Compound & Symmetry & Functional & Real permittivity ε′ at 633 nm & Absorptive part ε$_2$ of the complex permittivity for 633 nm light \\
\hline
arsenic triselenide (As$_2$Se$_3$) & P-31c & r2SCAN+rVV10 & 23 & 32 \\
CaMg2Cu & P4/nmm & r2SCAN & -18 & 9.9 \\
Ni$_2$RhSi$_2$ & C2/m & r2SCAN & 5.4 & 19 \\
Eu$_3$Rh$_2$B$_2$N$_3$ & I4/mmm & r2SCAN & -0.48 & 12 \\